## Ti2O3(C2O4) in C2/m, gap: HSE06, wavelength: 589, thickness: 500
an independent-particle absorption spectrum (r²SCAN+rVV10, shifted to HSE06's gap) results
calculated optical absorption edge minus bandgap: 0.26 eV
difference in optical absorption threshold between polarizations: 0.56 eV
optical absorption coefficient α at 589 nm: 0.00 per μm
theoretical maximum solar cell efficiency for a film 500 nm thick: 0.1 %
589 nm refractive index: 2.07
birefringence at 589 nm: 0.261

## TlAsSe₂ in Cm, No. 8, gap: HSE06, wavelength: 589, thickness: 500
an independent-particle absorption spectrum (r²SCAN, shifted to HSE06's gap) results
calculated optical absorption edge minus bandgap: 0.13 eV
difference in optical absorption threshold between polarizations: 0.30 eV
optical absorption coefficient α at 589 nm: 32.71 per μm
theoretical maximum solar cell efficiency for a film 500 nm thick: 12.8 %

## Nb2O5 in I41/amd, gap: G0W0, wavelength: 589, thickness: 500
an independent-particle absorption spectrum (r²SCAN, shifted to G0W0's gap) results
calculated optical absorption edge minus bandgap: 0.93 eV
589 nm refractive index: 2.35
birefringence at 589 nm: 0.212
experiment: Nb2O5 (B, C2/c): refractive index = 2.64 (at 632.8 nm)

## MgK₂H₄ in I4/mmm, No. 139, gap: HSE06, wavelength: 589, thickness: 500
an independent-particle absorption spectrum (r²SCAN+rVV10, shifted to HSE06's gap) results
calculated optical absorption edge minus bandgap: 0.41 eV
difference in optical absorption threshold between polarizations: 0.20 eV
optical absorption coefficient α at 589 nm: 0.00 per μm
theoretical maximum solar cell efficiency for a film 500 nm thick: 0.0 %
589 nm refractive index: 1.74
birefringence at 589 nm: 0.000

## SbI₂Cl in Immm, No. 71, gap: HSE06, wavelength: 589, thickness: 500
an independent-particle absorption spectrum (r²SCAN, shifted to HSE06's gap) results
calculated optical absorption edge minus bandgap: 0.21 eV
difference in optical absorption threshold between polarizations: 0.11 eV
theoretical maximum solar cell efficiency for a film 500 nm thick: 25.5 %
birefringence at 589 nm: 1.936

## AsTeI in P3m1, No. 156, gap: HSE06, wavelength: 589, thickness: 500
an independent-particle absorption spectrum (r²SCAN+rVV10, shifted to HSE06's gap) results
calculated optical absorption edge minus bandgap: 0.12 eV
difference in optical absorption threshold between polarizations: 0.00 eV
optical absorption coefficient α at 589 nm: 30.71 per μm
theoretical maximum solar cell efficiency for a film 500 nm thick: 28.3 %
589 nm refractive index: 4.95
birefringence at 589 nm: 0.779

## ScLuSe₃ in R3̄, No. 148, gap: own, wavelength: 589, thickness: 500
DFT-r2SCAN results
calculated optical absorption edge minus bandgap: 0.20 eV
calculated E_P at the smallest direct gap: 1.21 eV
difference in optical absorption threshold between polarizations: 0.22 eV
optical absorption coefficient α at 589 nm: 23.91 per μm
theoretical maximum solar cell efficiency for a film 500 nm thick: 25.7 %
589 nm refractive index: 3.80

## AgBiTi2O6 in Cm, gap: HSE06, wavelength: 1550, thickness: 500
an independent-particle absorption spectrum (r²SCAN, shifted to HSE06's gap) results
calculated optical absorption edge minus bandgap: 0.19 eV
1550 nm refractive index: 2.39
birefringence at 1550 nm: 0.086

## TiLi₂Rb₂Te₄ in P4₂/mcm, No. 132, gap: HSE06, wavelength: 589, thickness: 500
an independent-particle absorption spectrum (r²SCAN+rVV10, shifted to HSE06's gap) results
calculated optical absorption edge minus bandgap: 0.45 eV
difference in optical absorption threshold between polarizations: 0.08 eV
optical absorption coefficient α at 589 nm: 0.12 per μm
theoretical maximum solar cell efficiency for a film 500 nm thick: 13.8 %
589 nm refractive index: 2.66
birefringence at 589 nm: 0.013

## ZrCuLiS₃ in Cmc2₁, No. 36, gap: HSE06, wavelength: 589, thickness: 500
an independent-particle absorption spectrum (r²SCAN+rVV10, shifted to HSE06's gap) results
calculated optical absorption edge minus bandgap: 0.03 eV
difference in optical absorption threshold between polarizations: 0.84 eV
optical absorption coefficient α at 589 nm: 4.23 per μm
theoretical maximum solar cell efficiency for a film 500 nm thick: 31.2 %
589 nm refractive index: 3.17
birefringence at 589 nm: 0.560

## Nb₂NaO₄Br₃ in Cmm2, No. 35, gap: HSE06, wavelength: 589, thickness: 500
an independent-particle absorption spectrum (r²SCAN+rVV10, shifted to HSE06's gap) results
calculated optical absorption edge minus bandgap: 0.97 eV
difference in optical absorption threshold between polarizations: 0.11 eV
optical absorption coefficient α at 589 nm: 0.07 per μm
theoretical maximum solar cell efficiency for a film 500 nm thick: 8.6 %
589 nm refractive index: 2.20
birefringence at 589 nm: 0.446

## ReIrAs₂Te₂ in P2₁, No. 4, gap: HSE06, wavelength: 589, thickness: 500
an independent-particle absorption spectrum (r²SCAN+rVV10, shifted to HSE06's gap) results
calculated optical absorption edge minus bandgap: 0.33 eV
589 nm refractive index: 5.01
birefringence at 589 nm: 0.779